Simulation summary

Formula  Symmetry  System  Theory  Remark  Work function Φ [eV]  expt.
NiAs-type CrTe(101̄0)  -  3.6 Å thick layer  DFT-PBE  -  4.6  -
NaPb3  Pm-3m  (111) surface, 11.2 Å film  revPBE+D3(BJ)  -  3.4  -
Ti4NbN5  I4/m  (100) surface, 13.5 Å film  DFT-r2SCAN  -  2.9  -
TaSnS₂(112̄0)  P6₃/mmc  4.9 Å thick layer  r2SCAN+rVV10  -  4.5  -
CuAu-type LiBi(110)  -  4.7 Å thick layer  DFT-r2SCAN  -  3.3  -
CoNiSi₄(100)  C2/m  12.3 Å thick layer  r2SCAN+rVV10  -  5.1  -
rutile VO₂(100)  -  4.6 Å thick layer  PBE+U  doubtful  5.4  VO2 (P21/c): work function 4.81 eV
TaSn₂S₅Se  -  neutral Sn_S center (site 3 of 3) in a sheet, simulation box of 36 atoms  DFT-PBE  doubtful  5.5  -
PtPdGeSi(010)  P2₁/m  3.6 Å thick layer  DFT-PBE  -  4.7  -
Ni  Fm-3m  (001) surface, 8.7 Å film  DFT-PBE  -  4.9  work function 5.22 eV ((001) face)
Ti₂Al₂CN(010)  Imm2  4.2 Å thick layer  DFT-PBE  -  3.7  -
LaTe2  Pma2  (100) surface, 15.8 Å film  vdW-DF  -  4.3  -
alpha-MoSi2  I4/mmm  (110) surface, 6.8 Å film  DFT (LDA)  -  4.5  MoSi2 (I4/mmm): work function 4.73 eV
NiFe(101̄0)  R3̄m  4.3 Å thick layer  DFT-PBEsol  -  4.7  -
ZrAl₃  -  (100)-oriented slab, ~8 Å thick, outermost Al replaced by Ir  r2SCAN+rVV10  -  4.2  -
PtTe₂  -  P_Te center in a sheet, 12.5% P-doped  DFT (LDA)  doubtful  4.7  -
AsSbSTe₂  -  neutral Sb_Te center (3-fold site) in a sheet, 35-atom simulation cell, biaxially strained in-plane by +1.6%  PBE+D3  doubtful  5.7  -
TiS₂  P3̄m1  2D slab, 3-layer slab  DFT (LDA)  -  5.9  -
TiCu(112̄0)  P6̄m2  5.4 Å thick layer  DFT-PBEsol  -  3.4  -
W3Mo2  C2/m  (110) surface, 8.4 Å film  DFT-PBEsol  -  4.3  -
orthorhombic NiGe(010)  -  6.9 Å thick layer  RPBE  -  4.2  -
GeSiC(010)  C2/m  5.1 Å thick layer  DFT-PBE  -  4.5  -
NbW₃Te₆S₂  -  2D slab  r2SCAN+rVV10  -  5.1  -
SnSi₅C₂(010)  Cm  8.9 Å thick layer  DFT-PBE  -  4.7  -